Pt(CH₃)₂(CO)₂ + CH₃CH₂I → Pt(C₂H₅)(CH₃)₂I(CO)₂ (gas phase, oxidative addition) by ωB97M-V//ωB97X-D3(BJ) => κ_Eck at 100 °C for the highest-lying TS 1.1, κ_Eck at 200 °C for the highest-lying TS 1.1, κ_Eck at 300 °C for the highest-lying TS 1.1, κ_Eck at 400 °C for the highest-lying TS 1
gas-phase oxidative addition Rh(EtCp)(CO) + CH3CH2I → Rh(C2H5)(EtCp)I(CO) by ωB97X-D3(BJ) => entropy of the singlet transition state relative to the separated reactants at 298 K and 1 bar -184.4 J/(mol K), ZPE correction to the singlet barrier height measured from the isolated reactants 1.3 kJ/mol
reaction Mo(CH2CHCH2)Cp(CO)2* → Mo(cyclo[CCHCHCHCH])(CH2CHCH2)(CO)2* + H* on Mo(110) precovered with 4.6 NH per nm², in-plane cell area 1.75 nm² by r2SCAN+rVV10//rev-vdW-DF2 (remark: the same calculation in rev-vdW-DF2 missed its lab check on clean surfaces' barriers; the barrier may be too high, as the path starts above the reactants' lowest state) => E_TS − E_IS, with the adsorbed reactant as initial state 1.61 eV, transition-state energy relative to the gas-phase reactant -3.64 eV, transition-state energy relative to that on the clean surface, both referenced to the gas phase 1.01 eV
β-Si₃N₄(0001) terminated with 6.0 NH₂ and 6.0 NH groups per nm², reaction N-H* + InCl3 → N-InCl2* + HCl (first ligand exchange), in-plane supercell area of 1.50 nm² by RPBE//r2SCAN+rVV10 (remark: r2SCAN+rVV10 missed its lab check on barriers) => ΔE‡ relative to the adsorbed reactants 1.29 eV, relative energy of the TS (separated reactants = 0) 0.31 eV, reverse barrier, transition-state energy minus that of an intermediate 0.13 eV, overall barrier E_b (biggest climb from any state to a downstream state, up to and including desorption) 1.62 eV
gas-phase dissociative ionization e⁻ + Hf(vinyl)(NMe2)3 → Hf(vinyl)(NMe2)2⁺ + NMe2 + 2 e⁻ by ωB97M-V//ωB97X-D3(BJ) (remark: not checked against measurements) => thermochemical threshold at 0 K 9.60 eV
Ag migration along the Σ5 (310)[001] symmetric tilt grain boundary in fcc Rh by RPBE (remark: the same calculation in r2SCAN missed its lab check) => segregation energy relative to the most stable site in bulk Rh (negative = favourable) -0.71 eV
Al replacing Si at the (103)[010] STGB in C11b MoSi₂, one solute per 0.99 nm² of boundary area by PBEsol (remark: not checked against measurements) => solute-induced change in the work of separation per solute atom in the Rice-Wang model, lowest-energy site on either fracture surface (negative = embrittling) 0.36 eV
amorphous 1:4:1 indium-gallium-zinc oxide, O atom (bonded to 1 In and 2 Ga at 1.90 to 2.18 Å), pristine structure from quench run 5 by r²SCAN (remark: such values missed their lab check; a learned potential made the glass) => nuclear quadrupole coupling constant C_Q of ¹⁷O 4.40 MHz, η_Q 0.81